{"compound": "3C-carborundum", "system": "native C interstitial, minimum-energy configuration at every charge state", "method": "DFT-HSE06", "remark": "the spin is unsure; not checked against measurements", "relaxation volume (charge 0) [Å³]": 13.0, "slope of the formation energy with tensile biaxial strain in the (001) plane (charge 0, minimum over orientations) [meV/%]": -329, "slope of the formation energy with tensile biaxial strain in the (001) plane (charge 0, maximum over orientations) [meV/%]": -94, "slope of the formation energy with tensile strain under uniaxial stress along [110] (charge 0, minimum over orientations) [meV/%]": -174, "slope of the formation energy with tensile strain under uniaxial stress along [110] (charge 0, maximum over orientations) [meV/%]": -50}
{"compound": "monoclinic HfO2", "space_group": "P21/c", "system": "La on Hf's site, in its lowest form at each charge", "method": "DD-r²SCAN", "remark": "not checked against measurements", "relaxation volume (charge 0) [Å³]": 13.2}